Task: estimate the r2SCAN molecular dynamics result for a recoiling N atom in Si3N4 (β-Si3N4 structure, on a threefold axis, bonded to 3 Si, 182-atom cell at 0 K, kicked about 3° off [-1010], 50° from pointing at a bonded neighbour, on a line that passes 1.3 Å from the Si atom 1.1 Å ahead).
Answer: largest single-atom E$_{kin}$ excluding the struck atom, following a recoil of 18.8 eV 4.3 eV

Q: What does rev-vdW-DF2 give for anti-aligned bilayer PtS$_2$ under interlayer sliding (initial stacking AbC AcB, final stacking AbC BaC) (under a vertical pressure of 4 GPa, sites lettered from the bottom, anions in capitals) (remark: not checked against measurements; this method probably binds layers somewhat too strongly)?
A: The barrier to relative in-plane translation of the layers is 57.53 meV per unit cell and the sliding energy barrier per unit area is 5.282 meV/Å^2.

Q: What does rev-vdW-DF2 give for an ordered monolayer of the sulfonic acid C6H6O3S (R-SO3H → RSO3* + ½ H2, R = phenyl) on bare TiN(100) (3.2 molecules per nm², 2 per cell) (remark: this kind of calculation missed its lab check)?
A: The height of the monolayer's topmost atom above that of the uncoated surface, excluding hydrogen atoms is 6.0 Å.

Q: What does RPBE give for a single Na adatom on Rh(111) (remark: the same calculation in r2SCAN+rVV10 missed its lab check on metal adatoms)?
A: The adatom adsorption energy, E$_{ads}$ = E(slab+atom) − E(slab) − E(atom) is -2.135 eV.

Q: What does ωB97X-D3(BJ) give for the transition state for gas-phase ligand exchange between GaH$_2$(C$_2$H$_5$) and SiH$_4$ to give GaH$_3$ and SiH$_3$CH$_2$CH$_3$ (singlet path)?
A: The absolute frequency of the imaginary mode is 419 cm^-1, the Ga···Si separation in the additional bonding contact between the reactants is 2.60 Å, the MBO(Ga–Si) for the additional bond between reactants 1 and 2 is 0.34 and the Hirshfeld charge of the first reactant fragment is 0.03 e.

Task: estimate the DFT-HSE06 result for the (Ti$_{Ga}$–Zn$_{Ga}$) defect complex in monoclinic Ga$_2$O$_3$ (in its lowest form at each charge) (remark: its two charges lie on unlike sites or axes; not checked against measurements).
Answer: (+1/0) defect level above the top of the valence band 0.62 eV, dε(+1/0)/dP, referenced to the VBM -3 meV/GPa and d(E$_C$ − E$_T$)/dp, +1/0 level 49 meV/GPa

Task: estimate the r2SCAN-D4/SMD//B3LYP-D4 result for the wet-etch scission of the Si-O bond in the silicon oxynitride cluster Si(NH$_2$)$_2$(OH)-OSiH$_3$ by 2 × HF (3 further explicit waters, etchant at 1 mol/L, its parts already together, associative path) (remark: this method missed its lab check; probably overstates the barrier, as another protonated group would leave first).
Answer: largest free energy barrier at 25 °C measured from the reactants or any preceding on- or off-pathway minimum 83.6 kJ mol⁻¹ and common logarithm of the transition-state theory (TST) rate per bond per second with 1 molar pre-associated etchant at 25 °C -1.8

Q: What does r2SCAN+rVV10 give for polar orthorhombic (Pca21) Hf0.5Zr0.5O2 with La on 12.5% of the cation sites and compensating vacancies on 3.12% of the O sites ((111) film at +2% biaxial strain, one quasi-random Hf14Zr14La4O62 cell, uniform polarization reversal with oxygen crossing the cation planes, through Pbcm) (remark: the polar phase is strongly distorted; includes an atom's hop to another site)?
A: The average anion displacement relative to the cations is 0.895 Å and the average effective charge carried by an anion during switching is -2.00 e.

Task: estimate the DFT-r2SCAN result for C diffusion along the coincidence interface of Cu(111) with Ta-terminated WC-type TaN(0001) (matched at 4:3 surface cells, rotated by 30°, TaN strained by -0.6% and -0.6%) (remark: this method missed its lab check; an idealized interface; some host atoms leave their sites in the lowest form).
Answer: E(C_i) − E(most stable C state there) 0.00 eV

Q: What does ωB97X-D3(BJ) give for the transition state of the gas-phase protolysis Rh(C2H4)2(acac) + PH3 → Rh(C2H4)2(PH2) + Hacac (singlet path; Hacac: acetylacetone (enol), acac: acetylacetonate)?
A: The interatomic distance R(Rh-O) of the cleaving bond is 2.09 Å, the Mayer bond order of the breaking Rh–O bond is 0.23, the interatomic distance R(H-P) of the cleaving bond is 1.65 Å, the Mayer bond order of the breaking H–P bond is 0.58, the r(Rh–P) for the bond being formed is 2.29 Å and the BO_Mayer(Rh–P) of the forming bond is 0.79.

Task: estimate the PBEsol on r2SCAN geometries result for the recoil ejection of F from the surface of (111)-oriented Si slab with one Si-H bond per top atom, to which 5.2 HF per nm² is then added (kick along the outward normal to the F atom, which has 1 F-Si bond to the surface and is outermost, 1.15 nm² cell at 0 K) (remark: the same calculation in r2SCAN missed its lab check on differences between elements' cohesive energies).
Answer: energy cost of removing a neutral fluorine atom with all atomic positions fixed 7.08 eV

Q: What does DFT-r2SCAN give for an unsaturated bond on a Si atom bonded to three C atoms, close to the interface of Al$_2$O$_3$ on 4H-SiC(0001) (0.9 Å into the 4H-SiC from interface 1, the Si face, (0001), of 4H-SiC against Al2O3, total charge +1, reaction: Si-H → bare Si + H in a nearby bond) (remark: one path at one site in one model; the same calculation in HSE06 missed its lab check)?
A: The energy of the transition state relative to the neutral passivated site alone and a hole at the valence edge of 4H-SiC is 2.49 eV.